Simulation summary

When Ra3Y2Cu2PtO10 (space group C2/m) is calculated with r2SCAN+U, the mean Ra Bader volume is 25.5 Å³, the mean Y Bader volume is 12.6 Å³, the mean Cu Bader volume is 10.7 Å³, the mean Pt Bader volume is 12.0 Å³ and the mean O Bader volume is 13.4 Å³.
When triclinic NaPbCu2Cl6 (space group P1) is calculated with r2SCAN+U+rVV10, the mean Na Bader volume is 9.9 Å³, the mean Pb Bader volume is 24.5 Å³, the mean Cu Bader volume is 11.5 Å³ and the mean Cl Bader volume is 27.6 Å³.
When Cd6NiO8 (space group Fm-3m) is calculated with r2SCAN+U, the mean Cd Bader volume is 14.6 Å³, the mean Ni Bader volume is 6.9 Å³ and the mean O Bader volume is 12.5 Å³.
When hexagonal TiCrIr2B2 (space group P-62m) is calculated with r²SCAN, the mean Ti Bader volume is 8.6 Å³, the mean Cr Bader volume is 8.8 Å³, the mean Ir Bader volume is 17.4 Å³ and the mean B Bader volume is 7.8 Å³.